First-principles data

## reaction Rh(C2H4)2(Cp)* → Rh(C2H4)(Cp)* + C2H4* on Rh(211) precovered with 11.2 H per nm², slab area 1.78 × 10⁻¹⁴ cm² per cell
harmonic transition-state theory on RPBE//rev-vdW-DF2 results
remark: may be too fast, as any rise to the separated fragments isn't counted; further bonds break past the saddle
log10(reaction probability per collision from the gas) at 300 °C, site blocking by the layer ignored: -12.1

## the reaction IrCp(CO)2* → IrCp(CO)* + CO* on Ir(211) precovered with 5.5 H per nm², 1.82 nm² cell
harmonic transition-state theory on r²SCAN+rVV10//rev-vdW-DF2 results
remark: the same calculation in rev-vdW-DF2 missed its lab check on clean surfaces' barriers; may be too fast, as any rise to the separated fragments isn't counted
log10(reaction probability per collision from the gas) at 300 °C, site blocking by the layer ignored: 0.0